DFT results

DFT (PBE) predicts that Li2PdAl [F-43m] (remark: doubtful) has a DOS near EF (about ±0.4 eV) of 0.379 states/eV per atom.

DFT (PBE) gives PbGe9 [Cm] a DOS near EF (about ±0.4 eV) of 0.085 states/eV per atom.

DFT (PBEsol) predicts that Ti2TaMoSi4 [Pmm2, No. 25] has a DOS near EF (about ±0.4 eV) of 0.497 states/eV per atom.

r2SCAN meta-GGA predicts that NbMoS3 [P2_1/m, No. 11] has a DOS near EF (about ±0.4 eV) of 0.352 states/eV per atom.

DFT (PBEsol) gives Zr [Fm-3m, No. 225] a DOS near EF (about ±0.4 eV) of 1.405 states/eV per atom.

DFT-LDA predicts that CsCl-type TaMo has a DOS near EF (about ±0.4 eV) of 0.661 states/eV per atom.

r2SCAN meta-GGA gives SrAg2As2 [I4/mmm, No. 139] a DOS near EF (about ±0.4 eV) of 0.322 states/eV per atom.

DFT-LDA predicts that Na3TlTe3 [Pm-3m, No. 221] (remark: doubtful) has a DOS near EF (about ±0.4 eV) of 0.512 states/eV per atom.

DFT (PBEsol) gives Zr2GaBiTe2 [P-4m2] (remark: doubtful) a DOS near EF (about ±0.4 eV) of 0.278 states/eV per atom.

r²SCAN+SOC predicts that a Pt_{Fe} center in Cr3Fe3Ir2 [P-6m2, No. 187] (1 of 9 replaced) has a DOS near EF (about ±0.4 eV) of 0.956 states/eV per atom.

DFT (PBE) predicts that a V_{Pt}⁰ center in NiAs-type PtBi (48-atom simulation cell) (remark: doubtful) has a DOS near EF (about ±0.4 eV) of 0.565 states/eV per atom.

PBEsol+SOC gives Ni substituting for Ag (site 1 of 2) in LiAg3 [I4/mmm] (16.7% Ni) a DOS near EF (about ±0.4 eV) of 0.374 states/eV per atom.

TPSS predicts that a neutral Mn-on-Si antisite in Mn2FeSi [Fm-3m] (32-atom cell) (remark: not the ground state; doubtful) has a DOS near EF (about ±0.4 eV) of 0.899 states/eV per atom, a degree of spin polarisation around EF of 19.10 %, a total magnetic moment per cell of 15.91 Bohr magnetons and a max. atomic spin moment ms of 2.045 Bohr magnetons.

DFT (PBEsol) gives Hf3ZrMoWN6 [R3, No. 146] a DOS near EF (about ±0.4 eV) of 0.399 states/eV per atom and a Hf3ZrMo2N6–Hf3ZrW2N6 mixing energy (R3 endmembers as reference) of -1.400 meV atom⁻¹.

DFT (PBEsol) predicts that a Hf_{Ta}⁰ center in HfTa2C3 [I4/mmm, No. 139] (30-atom simulation cell) has a DOS near EF (about ±0.4 eV) of 0.278 states/eV per atom.

DFT-LDA predicts that Ga substituting for Si in CaMnSi [P4/nmm] (1 in 8) has a DOS near EF (about ±0.4 eV) of 0.751 states/eV per atom, a degree of spin polarisation around EF of -25.00 %, a total magnetic moment per cell of 17.2 Bohr magnetons and a max. atomic spin moment ms of 2.562 Bohr magnetons.

DFT (PBE) predicts that a neutral C vacancy in Ga2CO [P3m1] (36-atom cell) has a DOS near EF (about ±0.4 eV) of 0.057 states/eV per atom.

DFT (PBE) gives Pt8SiGe3 [I4/mmm] a DOS near EF (about ±0.4 eV) of 0.269 states/eV per atom.

GFN1-xTB (tight binding) predicts that GaNb4Se8 [F-43m] has a DOS near EF (about ±0.4 eV) of 0.954 states/eV per atom.

DFT (PBEsol) predicts that NbMoAl10 [R-3, No. 148] has a DOS near EF (about ±0.4 eV) of 0.233 states/eV per atom.

DFT (PBE) gives Ge substituting for Al (next to 9 Al and 3 Cu) in Cu4Al3 [R-3m] (16.7% Ge) a DOS near EF (about ±0.4 eV) of 0.317 states/eV per atom.

DFT (PBE) gives Ru3Pt [P-6m2, No. 187] (ε_biaxial = -1%, strain plane (0001)) a DOS near EF (about ±0.4 eV) of 1.020 states/eV per atom.

rSCAN gives a Co_{Fe} center in full-Heusler TiFe2Sn (25% Co-doped) a DOS near EF (about ±0.4 eV) of 0.794 states/eV per atom, a total magnetic moment per cell of 4.519 Bohr magnetons and a max. atomic spin moment ms of 2.063 Bohr magnetons.

DFT (PBEsol) predicts that a neutral Pt vacancy in PtBi2 [I4/mmm] (27-atom cell) has a DOS near EF (about ±0.4 eV) of 0.413 states/eV per atom.